{"formula": "orthorhombic BaPbZr2O6", "sg": "Amm2, no. 38", "xc": "DFT (LDA)", "remark": "doubtful: the result may have an error that comes from the set-up or the analysis", "electron effective mass m* [m_e]": 0.59}
{"formula": "SnS2", "case": "sheet", "xc": "rSCAN", "electron effective mass m* [m_e]": 0.38}
{"formula": "L12 MnZn3", "sg": "Pm-3m, no. 221", "xc": "rSCAN", "remark": "not the ground state", "net magnetization [Bohr magnetons per atom]": 0.80}
{"formula": "monoclinic MgCuO2", "sg": "Cm, no. 8", "xc": "rev-vdW-DF2", "net magnetization [Bohr magnetons per atom]": 0.25}
{"formula": "rhombohedral La2ZnSnO6", "sg": "R-3, no. 148", "xc": "DFT (PBEsol)", "atomic volume [Å3/atom]": 12.9}
{"formula": "BiSbSe3", "sg": "Cc", "xc": "DFT (PBE)", "directionally averaged hole effective mass (harmonic mean) [m_e]": 0.681}
{"formula": "monoclinic Pb5Se3Te2", "sg": "C2/m, no. 12", "case": "(001) in-plane biaxial strain of +1%", "xc": "DFT (PBEsol)", "longest Se–neighbour distance in the first coordination sphere [Å]": 3.115, "strain perpendicular to the (001) plane [%]": -0.761}
{"formula": "beta-Fe2PO5", "case": "external pressure of 2.5 GPa", "xc": "DFT (LDA)", "net magnetization [Bohr magnetons per atom]": 0.00}